Simulation summary

Q: What does DFT (r2SCAN) give for cubic Ru2Ca2O7 (space group Fd-3m)?
A: The site magnetic moment (max.) is 1.37 μB, the J_s is 0.00 T and the ferromagnetic stabilization energy relative to the lowest competing magnetic order is -134 meV per magnetic atom.